Calculated properties

Compound; System; Method; Remark; Conduction band minimum below the vacuum level [eV]
germanium(II) oxide (GeO); isolated sheet; PBEsol; -; 3.48
BP; sheet; PBE; -; 4.22
CdSeMoO6; isolated sheet; LDA; -; 5.59
Ge2MoCrTe6; isolated sheet, uniaxially strained in-plane by +1%, normal to a shortest lattice vector; rVV10; -; 4.93
BiInSeTe2; isolated sheet; PBE+D3(BJ); doubtful; 4.81
Bi3SbTe6; isolated sheet; r2SCAN; -; 4.26
HfZrTiSe6; isolated sheet, biaxial in-plane strain ε = +1.5%; HSE06; -; 4.94
MoW2Te6; sheet; LDA+SOC; -; 3.86